First-principles data

ZnSiO3 [R32], +1% biaxial strain in the (0001) plane by PBE => εzz (z normal to the (0001) plane) -0.478 %